- Ti2Fe2IrPdAl2 [P-4m2]: r2SCAN meta-GGA average Ti Bader charge 1.45 e, average Fe Bader charge -0.76 e, average Ir Bader charge -2.89 e, average Pd Bader charge -2.04 e, average Al Bader charge 1.78 e
- Tl3IrF7 [Cm]: r2SCAN+rVV10 average Tl Bader charge 0.88 e, average Ir Bader charge 2.13 e, average F Bader charge -0.68 e